First-principles data

Calculations on cubic Nd6TmS8 (Fm-3m) with r²SCAN yield a mass per unit volume of 5.70 g/cm^3, an energy relative to the most stable decomposition products of -2 meV per atom and a total DOS at the Fermi energy of 0.35 per eV per atom.

Calculations on the (20-1) face of monoclinic BaHg2Sn2 (C2/m) with r²SCAN yield a specific surface energy of 0.47 J/m2.

Calculations on rhombohedral LiMn3I8 (R-3m) with r2SCAN+rVV10 yield an enthalpy of formation of -0.82 eV atom⁻¹.

Calculations on monoclinic SrAlSiN3 (Cc) with G0W0 with the Bethe-Salpeter equation (from r2SCAN) yield a calculated G0W0+BSE optical gap of 4.85 eV, a lowest direct excitonic transition energy from G₀W₀ and the Bethe–Salpeter equation of 4.95 eV and a calculated exciton binding energy included in the optical gap of 0.45 eV.

With r²SCAN, we obtain for monoclinic Sr5Ga6O14 (P21/c) a phonon mean free path at 50% cumulative lattice thermal conductivity at room temperature (BTE, r2SCAN) of 10.2 nm, a fractional four-phonon contribution to the inverse lifetime of heat-carrying phonons at room temperature from Boltzmann transport theory at the r2SCAN level of 12.1 % and a phonon thermal conductivity κph in the direction where it is highest, from the Boltzmann equation with r2SCAN at room temperature of 1.68 W/m·K.

Calculations on the (100) face of monoclinic Li2SnSe3 (Cc) with r²SCAN (remark: may be polar) yield a specific surface energy of 0.39 J/m2.

With r2SCAN, from the optical spectrum, we obtain for HfTi5C3 (C2/m) an intraband plasma energy ħω_p of 3.37 eV.

Calculations on orthorhombic Ru3Al2B2 (Cmmm) with isotropic Eliashberg theory in r2SCAN yield a superconducting critical temperature Tc from the isotropic Eliashberg equations of 9.2 K.

Calculations on the (001) face of monoclinic Cu2ZnSiSe2S2 (C2) with r²SCAN yield a specific surface energy of 0.64 J/m2.

With r²SCAN, we obtain for L12 VIr3 an enthalpy of formation of -0.54 eV atom⁻¹.

With r²SCAN, we obtain for hexagonal YRh6P4 (P-6) a wavenumber of the lowest optical phonon at the Γ point of 84 cm-1 and a maximum zone-center phonon frequency without the nonanalytic correction of 436 cm-1.

With r2SCAN+rVV10, we obtain for cubic scandium(III) oxide (Ia-3) an enthalpy of formation of -3.91 eV atom⁻¹. Experiment gives it a formation enthalpy of -455.4 kcal/mol (298 K).

With Meep, on r2SCAN, we obtain for SrPd2Sb2 (P4/nmm) a polarization extinction ratio (PER) of the wire grid at 365 nm of 20.5 dB and a transmission of the wire grid at 365 nm of 66 %.

Calculations on Lu2(CN2)3 (R-3c) with HSE06 yield an enthalpy of formation of -0.82 eV atom⁻¹.

With Boltzmann equation in r2SCAN+rVV10, we obtain for rhombohedral CdAl4As4Se (R3m) a relative coherence contribution to the lattice thermal conductivity at room temperature (BTE, r2SCAN) of 0.68 %, an anisotropy factor κ_lat(max)/κ_lat(min) at room temperature from the BTE with the r2SCAN meta-GGA of 3.87, a κ_lat along the lowest-conductivity axis (T = 300 K, BTE, r²SCAN) of 5.26 W/m·K, an average phonon linewidth-to-frequency ratio at room temperature from the Boltzmann transport equation with r2SCAN of 0.66 % and a direction-averaged lattice thermal conductivity κL at room temperature from dispersion-corrected r2SCAN of 15.34 W/m·K.

With HSE06, on the structure from r2SCAN+U, we obtain for orthorhombic WO(PO4) (Pna21) a high-frequency dielectric constant ε∞ of 4.29.